[LAK on r2SCAN geometries] amorphous InGaZnO_x (In/Ga/Zn molar ratio 5/1/3), O atom (bonded to 3 In and 1 Zn; 2.91 Å from the defect) at interstitial H (charge -1; as H on metal; nearest metals In at 1.8 Å, In at 2.1 Å, Zn at 2.3 Å, In at 3.2 Å and In at 3.3 Å) (remark: such values missed their lab check; a learned potential made the glass; usually not the lowest form at this charge; includes a lasting rearrangement of the glass; the sign means little, as η is near 1): quadrupole coupling C_Q of ¹⁷O = -1.36 MHz